DFT results

(2×1)-reconstructed Ge(100) surface with each dimer atom capped by one Cl, Ru atom (in O4Ru; bonded to 4 O) of reacted RuO4 (inserted into a surface bond), surface coverage 0.78 nm⁻² / r2SCAN+rVV10 (remark: other products may be lower) / shortest bond length Ru-O 1.63 Å / longest bond length Ru-O 2.10 Å / height above the adsorbate-free surface's top heavy atom -0.7 Å
clean Ir(111) surface, Ru atom (in O3Ru; bonded to 3 O, and to Ir of the surface) of the adsorbed product of the step RuO4 → RuO3* + O*, surface coverage 0.98 nm⁻² / r2SCAN+rVV10 (remark: the product may have lower forms) / shortest bond length Ru-O 1.67 Å / longest bond length Ru-O 1.82 Å / bond length Ru-Ir (to the surface) 2.52 Å / height above the adsorbate-free surface's top heavy atom 2.3 Å